DFT results

We ran r²SCAN on monoclinic Bi4MgO9 in P2/c and found that its calculated Eg (direct) is 1.78 eV.